Relaxed structures from a DFT study of Ni on Ga's site at the Ga core of the perfect 60° dislocation in GaP (F-43m)

They can include metastable forms and reference structures, such as a clean host or a free molecule. Learned potentials proposed many of the starting structures, and made any amorphous part.

The defect in the dipole's cell (Ga287NiP288, charge +1), relaxed in r2SCAN:
576
Lattice="18.2202 -18.9769 -0.8794 21.7806 18.9769 0.4988 0 0 15.4207" pbc="T T T"
P 23.916 -0.408 -0.207
P 22.132 -3.56 -0.002
Ga 17.625 -2.764 -0.018
Ga 24.353 -2.758 0.006
P 20.07 -6.719 0.143
Ga 22.29 -5.931 0.122
P 15.471 -3.601 0.066
P 19.84 -16.211 0.196
Ga 22.132 -15.414 0.193
P 22.293 -13.041 0.22
Ga 24.567 -12.283 0.236
Ga 17.859 -12.249 0.249
P 17.904 -9.887 0.248
P 24.617 -9.887 0.212
Ga 20.122 -9.087 0.204
P 26.872 -6.665 0.184
Ga 15.64 -5.949 0.201
Ga 29.122 -5.79 0.243
P 29.138 -3.34 0.158
Ga 15.476 -15.416 0.26
P 15.641 -13.058 0.31
Ga 26.872 -9.086 0.25
P 10.663 -0.66 0.25
Ga 13.532 -9.116 0.361
P 13.474 -6.788 0.36
Ga 11.185 -2.928 0.38
Ga 31.541 -2.668 0.442
P 11.335 -9.889 0.488
Ga 9.108 -6.131 0.591
P 38.863 -0.419 0.643
P 6.885 -6.785 0.697
P 9.095 -3.842 0.712
P 32.022 -0.31 0.704
Ga 34.453 0.457 0.714
Ga 4.977 -2.749 0.846
P 35.019 2.771 0.83
Ga 33.132 6.778 0.93
P 5.51 -0.43 1.037
Ga 7.856 0.302 1.048
Ga 1.151 0.422 1.014
Ga 30.955 3.804 0.99
P 30.918 6.104 1.039
P 8.484 2.63 1.109
P 28.798 3.016 1.119
Ga 28.672 9.878 1.129
Ga 10.91 3.319 1.232
P 10.88 5.772 1.212
Ga 26.509 6.8 1.205
P 13.132 9.08 1.229
P 26.467 9.126 1.22
P 24.348 5.945 1.308
Ga 13.126 6.656 1.28
P 19.875 9.08 1.329
Ga 15.385 9.879 1.301
Ga 22.091 9.884 1.307
P 22.145 12.246 1.336
P 15.444 12.276 1.306
Ga 17.716 13.038 1.35
Ga 24.361 13.065 1.299
P 15.629 2.729 1.41
Ga 17.845 3.545 1.439
Ga 24.487 3.594 1.365
P 17.698 5.916 1.358
Ga 19.916 6.713 1.355
P 17.901 15.408 1.412
P 24.529 15.421 1.379
Ga 20.188 16.213 1.422
P 13.868 -0.506 1.499
P 22.335 2.749 1.453
Ga 16.023 0.373 1.592
P 20.553 -0.419 1.677
P 27.391 -0.311 1.711
Ga 22.73 0.402 1.666
Ga 29.437 0.846 1.672
P 18.763 -3.569 1.931
Ga 20.955 -2.769 1.897
P 25.591 -3.503 1.973
Ga 14.35 -2.804 1.974
Ga 27.85 -2.662 2.03
Ga 18.773 -15.406 2.13
Ga 21.19 -12.245 2.147
P 21.243 -9.872 2.133
Ga 23.485 -9.088 2.13
P 16.746 -6.741 2.13
P 23.454 -6.703 2.065
Ga 18.939 -5.932 2.062
Ga 25.693 -5.893 2.09
P 16.522 -16.232 2.167
P 18.947 -13.041 2.169
P 27.996 -9.922 2.196
Ga 16.807 -9.096 2.18
P 30.262 -6.623 2.205
Ga 14.584 -12.251 2.252
P 14.609 -9.907 2.276
Ga 12.375 -6.03 2.303
Ga 32.544 -5.869 2.344
P 12.256 -3.711 2.287
Ga 10.231 -9.157 2.437
P 32.681 -3.469 2.386
P 10.204 -6.852 2.493
Ga 35.032 -2.746 2.459
Ga 5.844 -5.969 2.647
P 35.517 -0.408 2.593
Ga 37.821 0.405 2.574
Ni 31.557 0.672 2.577
P 5.928 -3.631 2.75
Ga 8.14 -2.97 2.678
Ga 34.02 3.622 2.78
P 34.154 5.958 2.844
P 2.191 -0.399 2.933
P 31.826 2.842 2.912
P 8.754 -0.704 3.001
Ga 4.486 0.413 2.962
P 5.002 2.75 2.997
Ga 7.357 3.474 3.031
P 7.462 5.87 3.05
Ga 29.813 6.833 2.983
P 29.778 9.142 3.034
Ga 27.688 3.731 3.078
P 27.625 6.05 3.108
Ga 9.748 6.623 3.119
Ga 12.007 9.919 3.137
P 12.174 2.615 3.199
P 14.306 5.887 3.23
Ga 23.237 6.734 3.238
P 16.518 9.083 3.236
P 23.189 9.089 3.226
Ga 25.382 9.909 3.161
P 25.413 12.251 3.21
Ga 12.63 0.252 3.32
P 25.602 2.794 3.293
Ga 14.414 3.498 3.298
P 21.045 5.921 3.286
Ga 16.544 6.699 3.272
Ga 18.759 9.87 3.256
P 18.821 12.242 3.274
Ga 21.062 13.043 3.272
P 21.252 15.406 3.338
Ga 23.5 16.238 3.32
P 19.012 2.749 3.388
Ga 21.202 3.559 3.363
P 17.205 -0.423 3.564
P 23.929 -0.406 3.611
Ga 19.385 0.395 3.563
Ga 26.088 0.479 3.555
Ga 17.625 -2.764 3.836
P 15.47 -3.601 3.921
P 22.132 -3.559 3.852
Ga 24.352 -2.755 3.856
P 19.842 -16.211 4.048
Ga 22.133 -15.412 4.047
P 20.072 -6.718 3.997
P 26.881 -6.653 4.041
Ga 22.291 -5.929 3.977
P 29.164 -3.306 4.022
Ga 15.49 -15.411 4.104
P 22.295 -13.04 4.074
Ga 24.569 -12.28 4.09
Ga 17.864 -12.246 4.103
P 17.907 -9.884 4.102
P 24.621 -9.882 4.067
Ga 20.124 -9.086 4.058
Ga 26.876 -9.078 4.105
Ga 15.639 -5.95 4.056
Ga 29.133 -5.764 4.104
P 10.663 -0.661 4.102
P 15.648 -13.054 4.165
Ga 13.528 -9.117 4.217
P 13.472 -6.789 4.215
Ga 11.185 -2.929 4.235
P 11.33 -9.89 4.345
Ga 31.586 -2.551 4.286
Ga 9.108 -6.13 4.447
P 38.868 -0.418 4.487
P 32.129 -0.179 4.498
Ga 34.494 0.453 4.523
P 6.885 -6.784 4.551
P 9.094 -3.842 4.567
Ga 4.977 -2.749 4.701
P 35.046 2.77 4.671
Ga 30.913 3.812 4.834
Ga 33.118 6.775 4.79
P 5.51 -0.429 4.892
Ga 7.856 0.302 4.904
Ga 1.154 0.422 4.865
P 30.898 6.109 4.891
P 8.485 2.631 4.964
P 28.761 3.003 4.999
Ga 26.509 6.8 5.048
Ga 28.671 9.88 4.982
Ga 10.911 3.32 5.088
P 10.881 5.774 5.067
Ga 13.127 6.657 5.136
P 13.133 9.083 5.085
P 26.466 9.126 5.071
Ga 24.483 3.592 5.214
P 17.698 5.916 5.212
P 24.348 5.943 5.159
Ga 19.917 6.712 5.209
P 19.876 9.08 5.183
Ga 15.385 9.883 5.153
Ga 22.092 9.884 5.161
P 22.145 12.246 5.19
P 15.445 12.281 5.153
Ga 17.718 13.042 5.202
Ga 24.361 13.065 5.153
P 24.529 15.422 5.233
P 15.629 2.729 5.265
P 22.331 2.749 5.302
Ga 17.845 3.544 5.291
P 17.902 15.412 5.259
Ga 20.189 16.214 5.273
P 13.868 -0.505 5.353
Ga 16.023 0.373 5.445
P 20.556 -0.418 5.522
Ga 22.736 0.403 5.497
P 27.196 -0.342 5.557
Ga 20.954 -2.767 5.749
P 18.763 -3.567 5.785
P 25.579 -3.515 5.828
Ga 14.349 -2.804 5.829
P 23.45 -6.708 5.92
Ga 18.941 -5.929 5.917
Ga 25.687 -5.9 5.945
Ga 27.834 -2.662 5.878
Ga 29.1 0.874 5.859
P 16.529 -16.23 6.017
Ga 18.777 -15.405 5.983
P 18.949 -13.041 6.023
Ga 21.191 -12.245 6.002
P 21.243 -9.873 5.988
Ga 16.813 -9.089 6.035
Ga 23.484 -9.091 5.984
P 16.749 -6.736 5.984
Ga 14.6 -12.233 6.106
P 14.617 -9.894 6.131
P 27.998 -9.918 6.051
P 30.266 -6.615 6.06
P 12.256 -3.71 6.142
Ga 12.375 -6.029 6.158
Ga 32.548 -5.859 6.186
P 32.698 -3.454 6.222
Ga 10.229 -9.155 6.293
P 10.203 -6.85 6.349
Ga 35.047 -2.741 6.311
P 35.542 -0.405 6.427
Ga 37.836 0.407 6.422
Ga 5.843 -5.968 6.503
Ga 8.139 -2.97 6.534
P 5.927 -3.63 6.606
Ga 31.392 0.716 6.56
Ga 34.101 3.655 6.623
P 31.901 2.987 6.745
P 34.178 5.982 6.696
P 2.191 -0.398 6.787
Ga 4.486 0.413 6.817
Ga 29.803 6.84 6.838
P 8.752 -0.703 6.857
P 5.003 2.75 6.852
Ga 7.358 3.475 6.885
Ga 27.652 3.769 6.925
P 7.463 5.872 6.904
P 29.775 9.148 6.891
P 27.608 6.077 6.969
Ga 9.749 6.625 6.974
Ga 12.009 9.924 6.992
Ga 25.381 9.91 7.013
P 12.175 2.616 7.054
P 14.307 5.887 7.085
P 21.045 5.921 7.14
Ga 16.545 6.699 7.126
Ga 23.237 6.735 7.09
P 16.519 9.084 7.088
P 23.188 9.09 7.081
Ga 18.76 9.871 7.11
P 18.821 12.243 7.127
P 25.413 12.252 7.065
Ga 21.063 13.043 7.127
Ga 12.63 0.252 7.175
P 19.011 2.749 7.242
P 25.578 2.8 7.155
Ga 14.415 3.498 7.154
Ga 21.2 3.559 7.215
P 21.252 15.408 7.191
Ga 23.5 16.239 7.174
P 17.206 -0.423 7.417
Ga 19.386 0.396 7.413
Ga 25.994 0.474 7.427
P 23.862 -0.417 7.478
P 22.124 -3.565 7.707
Ga 17.624 -2.764 7.69
Ga 24.342 -2.76 7.71
Ga 22.288 -5.934 7.832
P 15.47 -3.6 7.775
P 19.844 -16.21 7.903
Ga 22.134 -15.412 7.902
P 22.296 -13.04 7.929
Ga 24.57 -12.28 7.945
P 24.621 -9.883 7.922
Ga 20.124 -9.088 7.913
P 20.069 -6.72 7.853
P 26.881 -6.654 7.896
Ga 15.639 -5.948 7.911
P 29.168 -3.299 7.877
Ga 15.503 -15.415 7.962
P 15.652 -13.056 8.018
Ga 17.867 -12.247 7.958
P 17.907 -9.885 7.957
Ga 26.876 -9.078 7.96
Ga 29.133 -5.763 7.958
P 10.662 -0.66 7.958
Ga 13.529 -9.115 8.072
P 13.473 -6.787 8.07
Ga 11.185 -2.928 8.091
P 11.332 -9.889 8.199
Ga 31.619 -2.632 8.165
Ga 9.107 -6.129 8.302
P 38.873 -0.416 8.343
P 6.884 -6.782 8.408
P 9.094 -3.841 8.423
P 32.262 -0.317 8.424
Ga 34.563 0.427 8.384
P 35.063 2.761 8.526
Ga 4.975 -2.749 8.558
Ga 33.122 6.777 8.642
P 5.505 -0.429 8.749
Ga 1.157 0.423 8.72
Ga 30.903 3.828 8.695
P 30.896 6.12 8.746
Ga 7.854 0.302 8.759
P 8.483 2.631 8.819
P 28.745 3.021 8.835
Ga 28.669 9.882 8.84
Ga 10.91 3.32 8.943
P 10.88 5.774 8.921
Ga 26.497 6.814 8.909
P 13.134 9.083 8.938
P 26.462 9.136 8.93
P 24.34 5.949 9.018
Ga 13.127 6.657 8.99
P 19.876 9.081 9.039
Ga 15.386 9.884 9.003
Ga 22.093 9.885 9.017
P 22.144 12.248 9.047
P 15.445 12.283 9.001
Ga 24.36 13.065 9.009
P 15.631 2.729 9.121
Ga 17.848 3.544 9.148
Ga 24.467 3.598 9.073
P 17.7 5.916 9.067
Ga 19.919 6.713 9.065
Ga 17.718 13.041 9.056
P 17.907 15.411 9.114
P 24.526 15.423 9.09
Ga 20.194 16.216 9.128
P 13.872 -0.504 9.209
P 22.319 2.75 9.162
Ga 16.028 0.374 9.301
P 20.533 -0.422 9.384
P 27.166 -0.343 9.402
Ga 22.702 0.403 9.365
P 18.759 -3.57 9.641
Ga 20.949 -2.771 9.605
Ga 29.071 0.877 9.644
P 25.575 -3.516 9.681
Ga 14.35 -2.804 9.685
Ga 27.829 -2.661 9.73
Ga 18.782 -15.405 9.841
P 21.243 -9.874 9.844
Ga 23.484 -9.092 9.84
P 16.747 -6.738 9.84
P 23.448 -6.71 9.775
Ga 18.939 -5.931 9.772
Ga 25.685 -5.902 9.799
P 16.538 -16.231 9.877
P 18.951 -13.041 9.879
Ga 21.192 -12.246 9.858
P 27.996 -9.922 9.906
Ga 16.811 -9.091 9.889
P 30.265 -6.623 9.914
Ga 14.6 -12.237 9.958
P 14.616 -9.897 9.985
Ga 12.375 -6.028 10.013
P 12.257 -3.708 9.998
Ga 10.23 -9.154 10.147
Ga 32.553 -5.89 10.051
P 32.71 -3.503 10.097
P 10.204 -6.849 10.204
Ga 35.055 -2.755 10.173
P 35.572 -0.419 10.3
Ga 37.853 0.404 10.287
Ga 5.843 -5.969 10.36
Ga 8.139 -2.969 10.389
Ga 31.355 0.696 10.365
P 5.928 -3.631 10.461
Ga 34.1 3.647 10.468
P 34.177 5.975 10.547
P 2.182 -0.396 10.65
P 31.899 2.964 10.583
P 8.755 -0.703 10.711
Ga 4.48 0.413 10.675
P 4.999 2.75 10.709
Ga 7.355 3.474 10.741
Ga 29.804 6.843 10.694
P 29.776 9.15 10.748
Ga 27.643 3.778 10.772
P 7.462 5.87 10.76
P 27.607 6.084 10.822
Ga 9.748 6.623 10.829
Ga 12.007 9.918 10.846
P 12.175 2.615 10.909
P 14.307 5.887 10.94
P 16.518 9.085 10.942
P 23.187 9.091 10.939
Ga 25.38 9.912 10.875
P 25.412 12.253 10.923
Ga 12.629 0.251 11.028
P 25.574 2.803 11.007
Ga 14.415 3.497 11.008
P 21.044 5.921 10.999
Ga 16.545 6.7 10.98
Ga 23.236 6.736 10.952
Ga 18.759 9.872 10.966
P 18.819 12.245 10.984
Ga 21.061 13.045 10.983
Ga 23.497 16.24 11.032
P 19.012 2.75 11.103
Ga 21.2 3.559 11.079
P 21.248 15.41 11.051
P 17.206 -0.422 11.279
P 23.854 -0.419 11.334
Ga 19.386 0.396 11.281
Ga 25.98 0.477 11.279
Ga 17.625 -2.764 11.548
P 15.471 -3.601 11.631
P 22.122 -3.566 11.562
Ga 24.339 -2.763 11.565
P 20.068 -6.722 11.708
P 26.878 -6.658 11.75
Ga 22.286 -5.936 11.687
P 29.162 -3.308 11.727
P 19.839 -16.211 11.765
Ga 15.5 -15.416 11.815
Ga 22.131 -15.413 11.761
P 22.293 -13.041 11.786
Ga 24.568 -12.282 11.802
Ga 17.865 -12.248 11.813
P 17.906 -9.886 11.812
P 24.619 -9.885 11.778
Ga 20.122 -9.089 11.768
Ga 26.875 -9.082 11.815
Ga 15.639 -5.949 11.767
Ga 29.13 -5.772 11.811
P 10.663 -0.658 11.816
P 15.65 -13.057 11.872
Ga 13.529 -9.116 11.926
P 13.473 -6.788 11.925
Ga 11.185 -2.927 11.946
Ga 31.609 -2.654 12.015
P 11.332 -9.892 12.052
Ga 9.108 -6.129 12.158
P 38.857 -0.416 12.222
P 32.245 -0.332 12.229
Ga 34.549 0.426 12.231
P 6.886 -6.784 12.265
P 9.095 -3.841 12.278
Ga 4.976 -2.749 12.412
P 35.06 2.758 12.375
Ga 30.911 3.813 12.538
Ga 33.124 6.774 12.494
P 5.508 -0.429 12.603
Ga 7.855 0.302 12.613
Ga 1.148 0.423 12.588
P 30.901 6.108 12.597
P 8.483 2.63 12.674
P 28.746 3.023 12.671
Ga 28.672 9.879 12.699
Ga 10.91 3.319 12.798
P 10.88 5.772 12.777
Ga 13.127 6.654 12.845
Ga 26.505 6.808 12.772
P 13.133 9.078 12.793
P 26.465 9.131 12.789
Ga 24.481 3.595 12.937
P 17.698 5.917 12.923
P 24.346 5.946 12.878
Ga 19.916 6.713 12.922
P 19.874 9.081 12.895
Ga 15.387 9.875 12.864
Ga 22.091 9.885 12.873
P 22.144 12.248 12.902
P 15.447 12.268 12.867
Ga 17.717 13.038 12.917
Ga 24.36 13.066 12.866
P 24.528 15.423 12.945
P 15.629 2.729 12.977
P 22.331 2.75 13.023
Ga 17.845 3.545 13.005
P 17.901 15.41 12.984
Ga 20.188 16.215 12.991
P 13.869 -0.506 13.064
P 27.16 -0.356 13.244
Ga 16.023 0.373 13.159
Ga 22.732 0.405 13.239
P 20.554 -0.418 13.251
P 18.763 -3.568 13.497
P 25.571 -3.522 13.534
Ga 14.35 -2.804 13.54
Ga 20.955 -2.768 13.464
Ga 29.054 0.873 13.451
P 23.446 -6.712 13.63
Ga 18.94 -5.93 13.628
Ga 27.824 -2.675 13.58
P 16.515 -16.232 13.741
Ga 18.769 -15.407 13.7
P 18.944 -13.043 13.736
Ga 21.187 -12.248 13.714
P 21.24 -9.876 13.699
Ga 16.811 -9.091 13.744
Ga 23.481 -9.094 13.695
P 16.748 -6.737 13.695
Ga 25.683 -5.907 13.653
Ga 14.597 -12.239 13.812
P 14.615 -9.899 13.84
P 27.995 -9.924 13.761
P 30.263 -6.631 13.767
Ga 12.375 -6.03 13.868
Ga 32.548 -5.892 13.909
P 12.257 -3.71 13.853
Ga 10.232 -9.157 14.002
P 32.691 -3.502 13.96
Ga 35.031 -2.751 14.037
P 10.204 -6.852 14.059
Ga 5.843 -5.968 14.214
Ga 8.14 -2.969 14.244
P 35.49 -0.407 14.189
Ga 37.809 0.407 14.16
Ga 31.343 0.677 14.157
P 5.929 -3.631 14.316
Ga 34.094 3.642 14.317
P 31.899 2.942 14.432
P 34.174 5.971 14.401
P 2.19 -0.399 14.504
Ga 4.485 0.412 14.53
P 8.756 -0.703 14.566
P 5.002 2.749 14.565
Ga 7.357 3.473 14.596
Ga 27.675 3.758 14.634
P 7.461 5.869 14.616
Ga 29.817 6.829 14.552
P 29.781 9.139 14.604
P 27.621 6.069 14.682
Ga 9.748 6.621 14.684
Ga 12.007 9.913 14.7
Ga 25.381 9.91 14.731
P 12.174 2.614 14.764
P 14.305 5.886 14.796
Ga 16.544 6.698 14.838
Ga 23.236 6.736 14.807
P 16.518 9.082 14.803
P 23.187 9.091 14.793
Ga 18.759 9.869 14.822
P 18.82 12.241 14.841
P 25.413 12.251 14.778
Ga 21.062 13.043 14.839
Ga 12.629 0.251 14.884
P 25.601 2.793 14.87
Ga 14.413 3.497 14.864
Ga 21.202 3.559 14.934
P 21.044 5.921 14.854
P 21.251 15.407 14.906
Ga 23.499 16.238 14.887
P 19.012 2.75 14.957
P 17.206 -0.422 15.133
Ga 19.385 0.396 15.135
Ga 26.068 0.475 15.173
